rVV10 gives a freestanding sheet of orthorhombic silicon diphosphide (Pnma) (1 layer) a hole eff. mass (directional harmonic avg.) of 1.650 m_0. BEEF-vdW predicts that Cu₂Zn₃HgB₂Se₈ (C2) has a hole eff. mass (directional harmonic avg.) of 0.242 m_0.